Calculated properties

α-Al2O3 [R-3c], Ge on Al's site next to La on Al's site, charge -1, atom: Ge with 6 O at 2.04 to 2.32 Å, part of the defect / HSE06 ΔSCF on r2SCAN geometries (remark: such values missed their lab check) / ΔEB(Ge 2p) relative to Ge_Al (q = +1) -2.91 eV
β-Si3N4 [P6_3/m, No. 176], vacancy–Ge defect pair (V_N–Ge_Si), charge +3, on the N site with 3 Si at 1.73 Å, atom: Ge with 3 N at 1.75 to 1.76 Å, part of the defect / PBEsol ΔSCF on r2SCAN geometries (remark: such values missed their lab check) / ΔEB(Ge 2p) relative to Ge_Si (q = 0) 2.16 eV
diamond-cubic Ge [Fd-3m], Bi on Ge's site next to In on Ge's site, at the measured lattice, charge 0, atom: Ge with 3 Ge at 2.42 to 2.43 Å and 1 In at 2.53 Å, 2.5 Å from the defect / PBEsol ΔSCF on r2SCAN geometries (remark: such values missed their lab check; one k-point can split like atoms by about 0.3 eV) / Ge 2p core-level binding energy shift from the defect-free crystal -0.32 eV
hexagonal La2O3, vacancy–Ge defect pair (V_La–Ge_La), charge -2, atom: Ge with 4 O at 1.76 to 1.80 Å, part of the defect / PBEsol ΔSCF on r2SCAN geometries (remark: such values missed their lab check) / ΔEB(Ge 2p) relative to Ge_La (q = +1) -0.48 eV